First-principles data

| compound | space group | case | theory | result |
|---|---|---|---|---|
| La2Sc | No. 71 | - | PBEsol | DOS within ~0.4 eV of E_F 1.491 states/eV per atom |
| CsHf2Br9 | P2/c | Se substituting for Br (site 2 of 5), 1 in 36 | HSE06 | ΔE_sub 2.26 eV |